Crystal  Case  Method  Remark  Ionic polarization calculated from formal charges [μC/cm²]
(Mg, Ta) co-doped rutile TiO₂ with 1 Mg and 2 Ta on Ti sites in 16 formula units  lowest arrangement found, stress-free, space group Cm, the ideal rutile cell's axes a ≤ b  PBEsol  not checked against measurements; the rutile cell can't hold a distortion that may lower it; functionals disagree on how polar it is; the cell is polar, so this may be a frozen ferroelectric's response; undoped rutile TiO2 comes out much too soft; includes local shifts around the defects  7.0
perovskite-phase SrTiO₃ with Zr occupying 3 of the Ti sites in 8 formula units  one quasi-random cell, stress-free, space group P1, pseudocubic axes a ≤ b ≤ c  LDA  not checked against measurements; the cell is polar, so this may be a frozen ferroelectric's response; omits the quantum motion that keeps real SrTiO3 non-polar; includes local shifts around the defects  12.0
perovskite-phase SrTiO₃ with Zr occupying 1 of the Ti sites in 4 formula units  (110) film at 0% biaxial strain, space group P1, pseudocubic axes a ≤ b  LDA  not checked against measurements; for one orientation of the dopants; the cell is polar, so this may be a frozen ferroelectric's response; omits the quantum motion that keeps real SrTiO3 non-polar; includes local shifts around the defects  11.3
perovskite SrTiO3 with 1 Hf for Ti in 4 formula units  stress-free, space group P1, pseudocubic axes a ≤ b ≤ c  PBEsol  not checked against measurements; the cell is polar, so this may be a frozen ferroelectric's response; omits the quantum motion that keeps real SrTiO3 non-polar; includes local shifts around the defects  13.0
layered perovskite Sr₃Ti₂O₇ (Ruddlesden-Popper type) with Ca occupying 2 of the Sr sites in every 2 formula units  lowest arrangement found, stress-free, space group Cc, the ideal Ruddlesden-Popper cell's axes a ≤ b  PBEsol  not checked against measurements; the cell is polar, so this may be a frozen ferroelectric's response; includes local shifts around the defects  10.5
perovskite CaTiO3 with 6 Hf for Ti in 8 formula units  one quasi-random cell, stress-free, space group P1, pseudocubic axes a ≤ b ≤ c  LDA  not checked against measurements; the cell is polar, so this may be a frozen ferroelectric's response; includes local shifts around the defects  5.0
(111) superlattice composed of the perovskites SrTiO₃ and BaZrO₃  3 and 1 cation planes in turn, stress-free, space group P1, pseudocubic axes a ≤ b ≤ c  LDA  not checked against measurements; functionals disagree on how polar it is; the cell is polar, so this may be a frozen ferroelectric's response; omits the quantum motion that keeps real SrTiO3 non-polar  4.0
Ba/Ta co-substituted anatase TiO₂ with 1 Ba and 2 Ta on the Ti sublattice per 16 f.u.  lowest arrangement found, stress-free, space group P1, the ideal anatase cell's axes a ≤ b  PBEsol  not checked against measurements; the cell is polar, so this may be a frozen ferroelectric's response; includes local shifts around the defects  4.2
(Dy, Ta) co-doped rutile TiO₂ with 1 Dy and 1 Ta on Ti sites in 8 formula units  lowest arrangement found, stress-free, space group Cm, the ideal rutile cell's axes a ≤ b  r2SCAN+rVV10  not checked against measurements; the cell is polar, so this may be a frozen ferroelectric's response; undoped rutile TiO2 comes out much too soft; includes local shifts around the defects  4.2
perovskite SrTiO₃ with 1 Y_Ti and 1 Ta_Ti substitutions in 4 formula units  lowest arrangement found, stress-free, space group P1, pseudocubic axes a ≤ b ≤ c  PBEsol  not checked against measurements; the cell is polar, so this may be a frozen ferroelectric's response; omits the quantum motion that keeps real SrTiO3 non-polar; includes local shifts around the defects  21.0
anatase TiO2 with 1 Sc for Ti and 1 Sb for Ti in 8 formula units  lowest arrangement found, stress-free, space group Cm, the ideal anatase cell's axes a ≤ b  r2SCAN+rVV10  not checked against measurements; the cell is polar, so this may be a frozen ferroelectric's response; includes local shifts around the defects  1.7
TiO₂ in the rutile structure with Si occupying 1 of the Ti sites in 8 formula units  (110) film at +2% biaxial strain, space group P1, the ideal rutile cell's axes a ≤ b  LDA  not checked against measurements; functionals disagree on how polar it is; for one orientation of the dopants; the cell is polar, so this may be a frozen ferroelectric's response; undoped rutile TiO2 comes out much too soft; includes local shifts around the defects  6.7